Within HSE06 + spin-orbit coupling, holes in Cu3NbTe3Se (#160) is found to have a Seebeck coefficient at 300 K (doping 1e+18 per cm³) of 380 μV/K, a Seebeck coefficient at 300 K (doping 1e+19 per cm³) of 191 μV/K, a Seebeck coefficient at 300 K (doping 1e+20 per cm³) of 60 μV/K and a Seebeck coefficient at 300 K (doping 1e+21 per cm³) of 38 μV/K.